First-principles data

When ordered NiS0.5Se0.5 in P3m1, #156 is calculated with PBEsol (remark: doubtful), the formation energy from the elements is -0.29 eV atom⁻¹.